Calculated properties

With HISS, we obtain for near-interface Sn_In in an a-HfO2/a-In2O3 stack (0.3 Å into the amorphous In2O3 from interface 1) (remark: one site in one model; shallow levels aren't counted) an equilibrium charge state over the entire bandgap of amorphous In2O3 of 1 e.